dicalcium silicate (001) (#15), 8.9 Å thick layer by r2SCAN+rVV10 -> computed electronic band gap 4.44 eV